Calculated properties

## C12H16Cl4N2O6Pd (P-1, #2)
DFT-HSE06 results
computed smallest direct gap: 3.10 eV
computed E_g^SOC: 3.00 eV

## U3RbO9 (Cmmm, #65)
DFT-HSE06 results
computed bandgap: 2.8 eV

## SnAlSe (R-3m, #166)
r²SCAN+rVV10 results
optical absorption per unit volume of a small spherical particle in water between 400 and 700 nm: 4.4 μm²/μm³
optical absorption per unit volume of a small spherical particle in water between 700 and 1350 nm: 3.8 μm²/μm³

## AlCu5Ge (P4/mmm, #123)
DFT-r2SCAN results
V_zz(Al): -1.04 ×10²¹ V/m²
EFG asymmetry parameter η at the Al site: 0.00
unsigned quadrupole coupling constant (QCC) of Al: 3.69 MHz
highest ν_NQR(Al): 1.11 MHz
V_zz(Ge): 7.08 ×10²¹ V/m²
EFG asymmetry parameter η at the Ge site: 0.00